DFT results

- K2NiF4-type Rb2MgF4 (I4/mmm), +3% uniaxial strain along [100]: DFT (LDA) (remark: without LO-TO splitting) ω_max(Γ) 507 cm^-1
- TaNbMoP₃ (Cm): DFT-r2SCAN atomic volume 15 Å³ per atom
- AgLuZn (P-62m): SevenNet-l3i5 (machine-learned potential) (remark: doubtful: it relaxed to a cell whose proportions differ from the given one's by over 8%) lowest optical-branch frequency at the BZ center (negative for an imaginary mode) 57.04 cm^-1
- hydrophilite (calcium chloride): DFT-PBEsol Debye characteristic temperature from elastic data 256.4 K
- LaZnAs (P3m1), on the lattice of LaAuAs: DFT-PBEsol DOS within ~0.2 eV of E_F 0.235 states/eV per atom, mean Fermi velocity ⟨v_F⟩ 3.599 10⁵ m/s, direction-averaged Drude plasma frequency 2.034 eV, unscreened plasma energy in the basal plane 2.102 eV, Drude plasma frequency for light polarized along c 1.891 eV, (ρλ)_avg over directions 67.11 10⁻¹⁶ Ω m²
- RbGeH2 (C2): DFT-PBEsol lowest optical-branch frequency at the BZ center (negative for an imaginary mode) 54.19 cm^-1, average ε_∞ 3.686, polarization-averaged long-wavelength refractive index 1.920
- zinc-blende beryllium oxide, +1.5% biaxial strain parallel to (001): DFT-r2SCAN lowest optical-branch frequency at the BZ center (negative for an imaginary mode) 681.2 cm^-1, lattice thermal conductivity (κ_xx + κ_yy + κ_zz)/3 at 300 K 376.4 W m⁻¹ K⁻¹, phonon thermal conductivity perpendicular to the c-axis at 300 K 377.9 W m⁻¹ K⁻¹, lattice contribution to the c-axis thermal conductivity at 300 K 373.2 W m⁻¹ K⁻¹, isotropic average of the lattice thermal conductivity tensor at 300 K in the absence of isotopic disorder 386.4 W m⁻¹ K⁻¹ [experiment: unstrained BeO (P63mc): thermal conductivity = 240 W/(m K) (99.5% pure ceramic), thermal conductivity = 210 W/(m K) (300 K); unstrained BeO (bromellite, P63mc): thermal conductivity = 370 W/(m K) (in the basal plane)]
- Cd₂SnPbPAs₃ (P1): DFT-HSE06 E_f -0.1 eV/atom